DFT results

formula & method & active dopant at the surface [10¹⁹ cm⁻³] \\
\hline
Ge:P (60 nm, 2×10¹⁹ cm⁻³) on Ge:Ga (1×10¹⁶ cm⁻³) annealed for 30 s at 633 °C & r2SCAN solubilities by mass action, with pair-diffusion equations & 1.93 \\